{"formula": "Rb5H3Cl2", "sg": "C2/m, no. 12", "case": "(010) face, 8.7 Å thick film", "xc": "HSE12s", "remark": "doubtful: the cells may differ in a second way, such as a distortion that only some of them made, so their differences needn't come from the stated change", "ionization energy [eV]": 4.25}
{"formula": "MgV2O2F8", "case": "ultrathin sheet", "xc": "LDA+U", "ionization energy [eV]": 9.92}